When Ni2SbPO8 [Imm2] is calculated with r²SCAN, the ΔE_f is -1.42 eV/atom.
When PuNi2Si2 [I4/mmm] is calculated with r²SCAN, the ΔE_f is -0.75 eV/atom.